## ZnGa₄As₄S (112̄6) surface [R3m]
r2SCAN results
remark: may be polar
γ_surf: 0.91 J m-2

## CaSn₂As₂ (0001) surface [R3̄m]
r²SCAN+rVV10 results
γ_surf: 0.34 J m-2

## Na2FeN2 [Ibam], (011) surface
PBEsol results
remark: perhaps lowered by a distortion
γ_surf: 0.45 J m-2

## Nb3W3Mn7 [R3m], (10-14) surface
r2SCAN results
γ_surf: 2.88 J m-2

## SrYMgZr₂N₅ (011̄3) surface [P3m1]
r2SCAN results
remark: may be polar
γ_surf: 1.07 J m-2

## NaFeO₂ (101) surface [P4₁2₁2]
r2SCAN results
remark: perhaps lowered by a distortion
γ_surf: 0.99 J m-2

## Mg3Co2Ru [P-3m1], (10-11) surface
r2SCAN results
γ_surf: 1.29 J m-2

## ScCrS₃ (112̄0) surface [P6₃22]
r2SCAN results
γ_surf: 0.83 J m-2